ScRuNiAl in F-43m, no. 216 was studied in BLYP (remark: without LO-TO splitting), where its highest-frequency Γ mode without LO–TO splitting equals 270 cm⁻¹.

BaBiAsO6 in P312, no. 149 (using the SrBiAsO6 cell parameters) was studied in r²SCAN (remark: without LO-TO splitting), where its highest-frequency Γ mode without LO–TO splitting equals 703 cm⁻¹.

Within BEEF-vdW, KAgTe in P4/nmm, no. 129 (remark: without LO-TO splitting) is found to have a highest-frequency Γ mode without LO–TO splitting of 120 cm⁻¹.

CaNi4O8 in R-3m, no. 166 (biaxially strained by +1.5% in the (0001) plane, cell otherwise fixed) was studied in r²SCAN (remark: without LO-TO splitting), where its highest-frequency Γ mode without LO–TO splitting equals 629 cm⁻¹.

Within GGA-PBEsol, ordered Sr0.8Ba0.2O in I4/mmm, no. 139 (remark: without LO-TO splitting) is found to have a highest-frequency Γ mode without LO–TO splitting of 438 cm⁻¹.

Within PET-OMat-S (machine-learned potential), Y2PdTe in R3m (remark: without LO-TO splitting) is found to have a highest-frequency Γ mode without LO–TO splitting of 172 cm⁻¹.

Within HSE12s, Ti4Cr in I4/m, no. 87 ((001)-plane biaxial strain: +3%) (remark: without LO-TO splitting) is found to have a highest-frequency Γ mode without LO–TO splitting of 294 cm⁻¹.

Within GGA-PBEsol, CuInSn in P21/m, no. 11 (remark: without LO-TO splitting) is found to have a highest-frequency Γ mode without LO–TO splitting of 194 cm⁻¹.

Within r²SCAN, Zr2Ag3Ge in Pmm2, no. 25 (using the Zr2Zn3Ge cell parameters) (remark: without LO-TO splitting) is found to have a highest-frequency Γ mode without LO–TO splitting of 313 cm⁻¹.

Within MACE-MPA-0 (machine-learned potential), Ti2Ta in Cmcm, no. 63 (remark: without LO-TO splitting) is found to have a highest-frequency Γ mode without LO–TO splitting of 178 cm⁻¹.

Cu2CdHfSe2Te2 in Fmm2, no. 42 was studied in r²SCAN (remark: without LO-TO splitting), where its highest-frequency Γ mode without LO–TO splitting equals 228 cm⁻¹.

Within GGA-PBEsol, Sr2CrNbO6 in C2/m, no. 12 (remark: not the ground state; without LO-TO splitting) is found to have a highest-frequency Γ mode without LO–TO splitting of 803 cm⁻¹.

Within r²SCAN, InAl2BAs4 in R3m, no. 160 (remark: without LO-TO splitting) is found to have a highest-frequency Γ mode without LO–TO splitting of 616 cm⁻¹.

Within DFT-LDA, tetrafluorosilane in I-43m, no. 217 (remark: without LO-TO splitting) is found to have a highest-frequency Γ mode without LO–TO splitting of 968 cm⁻¹.

BaGeS2 in Pm, no. 6 was studied in GGA-PBEsol (remark: without LO-TO splitting), where its highest-frequency Γ mode without LO–TO splitting equals 344 cm⁻¹.

K3AlP2 in Ibam, no. 72 was studied in r²SCAN (remark: without LO-TO splitting), where its highest-frequency Γ mode without LO–TO splitting equals 371 cm⁻¹.